Computed values

GGA-PBEsol run on Ca5InSi2 (Fmmm, orthorhombic), neutral indium-on-silicon antisite (In_Si), 32 atoms per supercell (remark: doubtful: the average over energy may be far from the value at the Fermi level itself, and can even change the other way) finished: DOS near EF (about ±0.4 eV) = 0.644 states/eV per atom
HSE run on KBiSeTe (R3m, rhombohedral) finished: mean atomic volume = 33.7 A^3/atom
GGA-PBEsol run on Li2HCl (11-20) (R-3m, rhombohedral), 8.3 Å thick film finished: E_surf = 0.35 J/m^2
r²SCAN run on Ti5Ni6Al (Immm, orthorhombic) finished: lattice parameter along the a axis = 4.066 Å, b-axis length = 6.388 Å, length of lattice vector c = 12.04 Å, calculated density = 6.567 g/cm3, avg. NN distance rNN = 2.519 Å, minimum interatomic distance = 2.472 Å
r²SCAN run on YScN2 (C2/m) finished: calculated band gap = 0.47 eV
r²SCAN run on niobium gallium carbide MAX phase (11-20) (P63/mmc, hexagonal), 6.2 Å thick film finished: vacuum work function = 3.49 eV
GGA-PBEsol run on CaCuO2 (001) (Cmcm, orthorhombic), 7.7 Å thick film finished: E_vac − E_VBM = 4.36 eV
r²SCAN run on PtSbAs (001) (P213, cubic), 12.4 Å thick film finished: E_vac − E_VBM = 4.96 eV
r²SCAN run on In6GaPAs6 (R3m, rhombohedral), neutral gallium-on-arsenic antisite (Ga_As) (site 1 of 6), 42 atoms per supercell (remark: doubtful: the moment doesn't fit the electron count, so bands are partly filled on this k-mesh) finished: net spin magnetisation per cell = 0.667 μ_B, highest spin moment of any atom = 0.122 μ_B
GGA-PBEsol run on Pd3In (P63/mmc), (0001) surface, 20.4 Å film finished: vacuum work function = 4.95 eV
HSE run on Sr3La4O9 (R3), neutral O vacancy (site 2 of 3), 32-atom cell, from the pure elements (remark: doubtful: it includes the strain energy of another functional's geometry) finished: ΔEf = 5.97 eV
r²SCAN+rVV10 run on TiNiAl2 (Cmcm), (001) surface, 6.2 Å film finished: E_surf = 2.53 J/m^2
vdW-DF-C09 run on TiPd2Zn (I4/mmm), Cd substituting for Zn, 20% Cd (remark: doubtful: the average over energy may be far from the value at the Fermi level itself, and can even change the other way) finished: DOS near EF (about ±0.4 eV) = 0.743 states/eV per atom
PBEsol+SOC run on glaserite-type K3YV2O8, substitutional chlorine impurity at the oxygen site (Cl_O) (2-fold site), x_Cl = 12.5% finished: net spin magnetisation per cell = 1 μ_B, highest spin moment of any atom = 0.844 μ_B, magnitude of the largest atomic orbital magnetic moment = 0.029 μ_B
HSE run on Y5Ni2Te (Fmmm, orthorhombic), substitutional bromine impurity at the tellurium site (Br_Te), site fraction 1/4 finished: DOS near EF (about ±0.4 eV) = 0.685 states/eV per atom
r²SCAN run on KCrSeTe (R3m, rhombohedral) finished: average electron effective mass = 0.40 m_0